First-principles data

orthorhombic Al3P2As in Pmn2_1 | r²SCAN (remark: doubtful) | electron effective mass 0.32 m_e
GaTaO4 in I41md | r²SCAN+D3(BJ) | electron effective mass 0.91 m_e
monoclinic Mg4PAsI2 in P2/m | HISS+SOC (remark: doubtful) | electron effective mass 0.27 m_e
trigonal Ga5Al3Sb8 in P3m1 | DFT-LDA (remark: doubtful: the gap is so narrow that the bands may be inverted) | electron effective mass 0.06 m_e
rhombohedral YAl2CNO in R-3m | HISS | electron effective mass 0.40 m_e
monoclinic Ba2Ag2S2Se in C2/m | r²SCAN | electron effective mass 0.31 m_e
tetragonal K2CdZrO4 in I-4 | vdW-DF3-opt2 | electron effective mass 0.58 m_e
monoclinic Ba2CdIn2O6 in C2/m | GGA-PBEsol | electron effective mass 0.35 m_e
AcCuF6 in C2/m | HISS (remark: doubtful) | electron effective mass 3.18 m_e
Cu4ZrS4 in I-42m | GGA-PBEsol (remark: doubtful) | electron effective mass 0.53 m_e
InAl3AsSb3 in R3m | HSE | electron effective mass 0.10 m_e
HgPbZn3S3Te2 in Cm | r²SCAN+rVV10 (remark: doubtful) | electron effective mass 1.46 m_e
trigonal LaLi2InO4 in P-3m1 | GGA-PBEsol | electron effective mass 0.39 m_e
triclinic CaAuF5 in P-1 | vdW-DF-cx (remark: doubtful) | electron effective mass 3.97 m_e
rhombohedral RbK2Cu3P2 in R-3m | r²SCAN+D4 (remark: doubtful) | electron effective mass 0.40 m_e
monoclinic Ag3InGa2S6 in C2/m | r²SCAN | electron effective mass 0.19 m_e
ScWN3 in Pmc21 | GGA-PBEsol | electron effective mass 0.52 m_e
tetragonal LaHf2NbO8 in I-4 | r²SCAN (remark: doubtful) | electron effective mass 2.50 m_e
triclinic In4Si3GeO14 in P1 | GGA-PBEsol (remark: doubtful: the cell isn't fully relaxed) | electron effective mass 0.32 m_e
CaMgAsCl in R-3m | rVV10 | electron effective mass 0.41 m_e
monoclinic Al5NPAs3 in Cm | HSE | electron effective mass 0.45 m_e
orthorhombic Sc5GaN6 in Pmmm | TASK (remark: doubtful) | electron effective mass 0.32 m_e
MnHfBr6 in R-3 | WC (remark: doubtful) | electron effective mass 1.05 m_e
monoclinic Mg3VO4 in P2/c | r²SCAN+rVV10 | electron effective mass 0.38 m_e
monoclinic Cs2TeBr3Cl3 in Cm | BLYP | electron effective mass 0.77 m_e
orthorhombic KAlSeTe in I2_12_12_1 | GGA-PBEsol | electron effective mass 0.24 m_e
trigonal GeBiSe3 in P-31m | r²SCAN+D3(BJ) | electron effective mass 0.15 m_e
tetragonal Pb2MgSnTe4 in P4mm | HSE (remark: doubtful) | electron effective mass 0.29 m_e
trigonal Ga2Al4P5As in P3m1 | GGA-PBEsol | electron effective mass 0.34 m_e
Fr2MoCuI6 in Fm-3m | EV93 (remark: not the ground state) | electron effective mass 0.28 m_e
monoclinic Au2Ga2SSe3 in C2 | HSEsol | electron effective mass 0.14 m_e
hexagonal NaBC in P-6m2 | r²SCAN | electron effective mass 0.33 m_e